First-principles data

Crystal  System  Theory  Remark  Mean bond length of Pb [Å]  Shortest bond of Pb [Å]  Effective coordination number of Pb  Largest displacement of Pb from its ideal site [Å]  Mean bond length of Ti [Å]  Shortest bond of Ti [Å]
perovskite-phase PbTiO3  (111) film at +2% biaxial strain, space group Cm  r2SCAN+rVV10  not checked against measurements  2.659  2.484  8.1  0.48  1.934  1.776